Computed values

Boltzmann equation in r²SCAN+rVV10 gives CaSb4Te7 (P-3m1) a fractional contribution of intermode tunnelling to κph at T = 300 K from the phonon Boltzmann equation in r2SCAN of 11.61 %, a ratio of largest to smallest principal lattice thermal conductivity at 300 K from the phonon Boltzmann equation at the r²SCAN level of 3.89, a κ_lat along the lowest-conductivity axis (T = 300 K, BTE, r²SCAN) of 0.49 W/(m·K), an average phonon linewidth-to-frequency ratio at 300 K from the Boltzmann transport equation with r2SCAN of 2.51 % and an orientation-averaged phonon thermal conductivity at 300 K from r²SCAN Boltzmann transport calculations of 1.43 W/(m·K).